| compound | space group | system | functional | remark | average N–In bond length (3 bonds of the defect N, 64-site supercell, single k-point) [angstrom] | average distance between the defect P atom and 3 neighboring P atoms (64-site supercell, single k-point) [angstrom] | net integrated spin magnetization [Bohr magnetons] |
|---|---|---|---|---|---|---|---|
| zinc-blende InP | F-43m | N on P's site next to P on In's site, charge 0, C3v symmetry | r2SCAN meta-GGA | further local modes may be missing | 2.111 | 2.281 | 0 |